Calculated properties

## body-centered cubic silver phosphate
DFT-r2SCAN results
formation energy per atom: -1.22 eV per atom
observed: formation enthalpy -988.31 kJ/mol, or -1.2804 eV/atom